Calculated properties

- tetragonal SrMn2P2 (space group I4/mmm, no. 139): r²SCAN maximum atomic magnetic moment μ_max 3.63 Bohr magnetons, magnetisation μ_0M 0.00 T, magnetic energy difference ΔE = E_other − E_FM (lowest-energy other order) -465 meV per magnetic atom
- orthorhombic BaMgTe2 (space group Pnma, no. 62): r²SCAN B_0 27 GPa
- rhombohedral Bi3ScS6 (space group R-3, no. 148): phonons at Γ and the response to a field (r²SCAN) static relative permittivity supplied to AMSET 32.9, effective polar phonon frequency in energy units 30 meV
- orthorhombic MgNiIr (space group Imma, no. 74): r²SCAN B_0 176 GPa